Computed values

ordered AgNiAs<sub>0.5</sub>P<sub>0.5</sub> (space group P4mm), lattice parameters set to Rh<sub>2</sub>Ni<sub>2</sub>AsP values by DFT (LDA) => DOS within ~0.2 eV of E<sub>F</sub> 0.617 states/eV per atom